Formula, Symmetry, Method, Remark, Formation enthalpy [eV per atom]
orthorhombic ordered Sr2Ag3Al0.5Ga0.5, Fmm2, PBEsol, -, -0.26
niobium trisulphide-I, P-1, TM, doubtful: it includes the strain energy of another functional's geometry, -0.94
tetragonal nickel(IV) oxide, I41/amd, r²SCAN, doubtful: it includes the strain energy of another functional's geometry, -0.61
BaAg2SiSe2Te2, Fmm2, r²SCAN, -, -0.77
rhombohedral Co1 Mo1, R-3m, rSCAN, not the ground state, 0.33
orthorhombic ordered MgSe0.125Te0.875, Pmm2, PET-OMat-S+D3(BJ) (machine-learned potential), -, -0.85
monoclinic C4 Ge3, C2/m, HSE06, doubtful: it includes the strain energy of another functional's geometry, 0.60
hexagonal Co3 Cu1 Hf2, P63/mmc, PBEsol, -, -0.32
D1a WNi4, -, OFR2, -, -0.11
Bi2Ta2O7, Fd-3m, PBEsol, -, -2.03
tetragonal In1 La4 Pd5, P4/mmm, r²SCAN-L, doubtful: it includes the strain energy of another functional's geometry, -0.69
rhombohedral Ag2 Au1 Cd1 Sc4, R-3m, r²SCAN+SOC, -, -0.47